Simulation summary

According to r2SCAN, a N–Cu defect pair (N$_{O}$–Cu$_{i}$) in α-Al$_{2}$O$_{3}$ (R$\bar{3}$c) (ground-state structure at each charge state q) (remark: the supercell may bias an open shell's anisotropy; not checked against measurements) has a dE_f/dε_∥ ((001) biaxial strain, tension positive, charge state +2, E$_{F}$ = E$_{VBM}$) of -6 meV/%, a dE_f/dε for uniaxial stress ∥ [100] (ε > 0 in tension, q = +2, E$_{F}$ = E$_{VBM}$, min. over orientations) of -9 meV/% and a max. dE_f/dε over orientations (uniaxial stress ∥ [100], tensile ε > 0, q = +2, E$_{F}$ = E$_{VBM}$) of 7 meV/%.
At the HSE06 level, a Si–N defect pair (Si$_{Hf}$–N$_{i}$) in monoclinic HfO$_{2}$ (ground-state structure at each charge state q) (remark: the supercell may bias an open shell's anisotropy; not checked against measurements) shows a dE_f/dε_∥ ((001) biaxial strain, tension positive, charge state +2, E$_{F}$ = E$_{VBM}$) of -85 meV/% and a formation energy change per unit tensile strain under [100] uniaxial stress, q = +2, E$_{F}$ at the valence band maximum of 61 meV/%.
At the r2SCAN level, Si-site Re (Re$_{Si}$) in quartz (SiO$_{2}$) (P3$_{2}$21) (ground-state structure at each charge state q) (remark: the supercell may bias an open shell's anisotropy; not checked against measurements) shows a formation energy sensitivity to equibiaxial tensile strain in the (001) plane for the defect with charge 0, ∂E$_{form}$/∂ε of -17 meV/%, a minimum ∂E$_{form}$/∂ε over orientations, uniaxial tension along [100] with lateral relaxation, charge state 0 of -25 meV/% and a strain sensitivity of the defect formation energy under [100] uniaxial tensile stress, signed maximum over orientations (q = 0) of 4 meV/%.
According to DD-r2SCAN, Si-site Pd (Pd$_{Si}$) in beta-Si$_{3}$N$_{4}$ (P6$_{3}$/m) (ground-state structure at each charge state q) (remark: the spin is unsure; the supercell may bias an open shell's anisotropy; not checked against measurements) has a formation energy sensitivity to equibiaxial tensile strain in the (001) plane for the defect with charge 0, ∂E$_{form}$/∂ε of -162 meV/%, a minimum ∂E$_{form}$/∂ε over orientations, uniaxial tension along [100] with lateral relaxation, charge state 0 of -140 meV/% and a strain sensitivity of the defect formation energy under [100] uniaxial tensile stress, signed maximum over orientations (q = 0) of 12 meV/%.
According to r2SCAN, a W–H defect pair (W$_{Hf}$–H$_{i}$) in ordered Hf$_{0.5}$Zr$_{0.5}$O$_{2}$ (Pc) (alloy with ordered site occupancies, energetically preferred defect structure taken separately for each charge) (remark: the supercell may bias an open shell's anisotropy; not checked against measurements) has a dE_f/dε_∥ ((001) biaxial strain, tension positive, charge state +1, E$_{F}$ = E$_{VBM}$) of 17 meV/% and a formation energy change per unit tensile strain under [100] uniaxial stress, q = +1, E$_{F}$ at the valence band maximum of -11 meV/%.
At the DD-r2SCAN level, Ga-site Ag (Ag$_{Ga}$) in beta-Ga$_{2}$O$_{3}$ (C2/m) (ground-state structure at each charge state q) (remark: the supercell may bias an open shell's anisotropy; not checked against measurements) shows a dE_f/dε_∥ ((001) biaxial strain, tension positive, charge state +1, E$_{F}$ = E$_{VBM}$) of -63 meV/% and a formation energy change per unit tensile strain under [100] uniaxial stress, q = +1, E$_{F}$ at the valence band maximum of 17 meV/%.
At the r2SCAN level, N on O's site next to interstitial F in InGaZnO4 (P2/m) (with its cations ordered, in its lowest form at each charge) (remark: the pair may not be bound; the supercell may bias an open shell's anisotropy; not checked against measurements) shows a dE_f/dε_∥ ((001) biaxial strain, tension positive, charge state -1, E$_{F}$ = E$_{VBM}$) of -190 meV/% and a formation energy change per unit tensile strain under [100] uniaxial stress, q = -1, E$_{F}$ at the valence band maximum of -35 meV/%.
At the DD-r2SCAN level, Si on Zr's site next to interstitial O in monoclinic ZrO2 (P21/c) (in its lowest form at each charge) (remark: the supercell may bias an open shell's anisotropy; not checked against measurements) shows a dE_f/dε_∥ ((001) biaxial strain, tension positive, charge state +1, E$_{F}$ = E$_{VBM}$) of 158 meV/% and a formation energy change per unit tensile strain under [100] uniaxial stress, q = +1, E$_{F}$ at the valence band maximum of 68 meV/%.
According to HSE06, a N–H defect pair (N$_{O}$–H$_{i}$) in bixbyite In$_{2}$O$_{3}$ (ground-state structure at each charge state q) (remark: the pair may not be bound; the supercell may bias an open shell's anisotropy; not checked against measurements) has a minimum dE_f/dε over defect orientations for biaxial tensile strain in the (001) plane, q = +3, E$_{F}$ at the VBM of -224 meV/%, a maximum dE_f/dε over defect orientations for biaxial tensile strain in the (001) plane, q = +3, E$_{F}$ at the VBM of -71 meV/%, a dE_f/dε for uniaxial stress ∥ [110] (ε > 0 in tension, q = +3, E$_{F}$ = E$_{VBM}$, min. over orientations) of -96 meV/% and a max. dE_f/dε over orientations (uniaxial stress ∥ [110], tensile ε > 0, q = +3, E$_{F}$ = E$_{VBM}$) of -4 meV/%.